{"compound": "alpha-niobium subcarbide", "space_group": "Pnma", "system": "silicon incorporated on the carbon sublattice (SiC), 1 in every 8 substituted", "method": "rev-vdW-DF2", "average DOS within approximately ±0.4 eV of the Fermi level [states/eV per atom]": 0.551}